First-principles data

| formula | system | method | remark | result |
|---|---|---|---|---|
| Ge(100)-(2×1), with one OH and one H on each dimer, and every OH on the same side of the row, after replacing 1.6 OH per nm² by F | reaction OH(surface) + 1/2 F2(g) → F(surface) + 1/2 O2(g) + 1/2 H2(g), 1.28 nm² cell | r2SCAN+rVV10 | this method missed its lab check on metals | cumulative average reaction energy up to this coverage, starting from zero -0.61 eV |
| initially clean ZrN(100) after adsorption of 19.1 O atoms per nm² | reaction 1/2 O2(g) → O(surface), 0.84 nm² supercell | r2SCAN+rVV10 | not checked against measurements; a rebuilt layer, which a real surface needn't reach; the slab may be too thin | cumulative average reaction energy up to this coverage, starting from zero -3.70 eV; mean energy change of the reaction on going from 14.3 nm⁻² to this coverage -2.96 eV |